Simulation summary

## Co2MnGe (Fm-3m)
r²SCAN results
cell volume per atom: 11.5 Å^3/atom

## sodium lithium molybdenum oxide (NaLiMoO4) (P4122), element: Li
r²SCAN, harmonic results
min. optical phonon freq. at Γ (DFT-r2SCAN, neg. if imag.): 68 cm⁻¹
frequency of the top phonon branch at Γ at the r2SCAN level, ignoring LO-TO splitting: 909 cm⁻¹
r2SCAN frequency of the softest cell-doubling mode (imaginary shown as negative): 49 cm⁻¹
most negative vibrational frequency with the r2SCAN meta-GGA (0 if all frequencies are real): 0 cm⁻¹
highest lattice vibrational frequency from the r2SCAN meta-GGA: 922 cm⁻¹
average phonon frequency ⟨ω⟩ calculated with r2SCAN: 360 cm⁻¹

## Sc5CO4 (I4/m)
r²SCAN results
magnetization M: 0.00 Bohr magnetons per atom

## GaAsO4 (I-4)
r²SCAN+rVV10 results
density: 3.70 g/cm^3
energy of cohesion: 4.57 eV per atom
expt.: GaAsO4 (hexagonal, P3121): density = 4.2 g/cm³ (calculated from X-ray cell)

## SnSe:Na (N_Na = 10^19.45 cm⁻³, T_growth = 475 °C, anion share = 1)
VASP (PBEsol with hybrid band edges) results
common logarithm of the number of holes per cubic centimeter: 19.47
log10 of the compensating charge density in e/cm³: 14.4
thermodynamic supersaturation: -0.182 eV

## defect chalcopyrite ZnGa2S4
a fit to the RPA's screening (on r²SCAN's bands) results
range-separation parameter: 1.29 Å⁻¹

## NaYIn2Br6 (P21/c)
HSE results
calculated band gap: 3.90 eV

## ThOCl (R-3m)
r²SCAN+rVV10 results
cell volume per atom: 21.9 Å^3/atom

## ⅓ H + ⅓ I + ⅓ OCH3 on Si(111) at −1.5% strain
HSE results
ionization energy: 4.81 eV
electron affinity (EA): 3.82 eV

## Dy3RuPt2Sn3 (P-62m)
r²SCAN results
remark: 4f moments left out
magnetization M: 0.00 Bohr magnetons per atom

## intermetallic Rh5AuBe4 (P4/mmm)
r²SCAN results
magnetization M: 0.00 Bohr magnetons per atom

## calcium copper hydride (Ca4Cu8H) (Pm), nonmagnetic calculation
r²SCAN results
E_f: -0.09 eV per atom

## potassium aluminum molybdenum oxide (KAlMo2O8) (P-3m1)
r²SCAN results
density: 3.42 g/cm^3
formation energy with respect to competing phases: -15 meV/atom
energy of cohesion: 5.64 eV per atom
expt.: density = 3.4 g/cm³ (X-ray density)

## TaNbO2N2 (P-1)
r²SCAN+rVV10 results
E_f: -2.15 eV per atom

## Cd2(PO4)(OH) (P-1), gap: HSE06, wavelength: 589, thickness: 500
r²SCAN+rVV10 results
calculated E_P at the smallest direct gap: 0.00 eV

## Ge:Ga (N_Ga = 10^20.62 cm⁻³, T_growth = 900 °C)
HSE (25% exact exchange in Si, 33% in Ge) defect energies with mass action results
log₁₀ solid solubility (cm⁻³): 20.72

## thorium ruthenium germanide (ThRuGe2) (Cmcm)
r²SCAN results
magnetization M: 0.00 Bohr magnetons per atom

## La2TeBr2 (R-3m)
vdW-DF3-opt2 results
E_f: -1.73 eV per atom

## ordered Sr0.2Ca0.8O (R-3m)
r²SCAN results
energy gain upon hole self-trapping: 0.25 eV
self-trapped hole (STH) level above E_v: 1.04 eV

## PdAu (Pmma)
r²SCAN results
calculated band gap: 0.00 eV

## AuSe (Fmmm)
vdW-DF-cx results
exfoliation energy: 24.9 meV/Å²

## AlOI (Pca21)
r²SCAN+D4 results
density: 4.12 g/cm^3
formation energy with respect to competing phases: 82 meV/atom

## ThNTe (I4/mmm), (105) surface
r²SCAN+rVV10 results
E_surf: 0.87 J/m^2

## ordered W0.5Mo0.5O3 (P21)
r²SCAN+rVV10 results
density: 6.15 g/cm^3
formation energy with respect to competing phases: 0 meV/atom
energy of cohesion: 6.15 eV per atom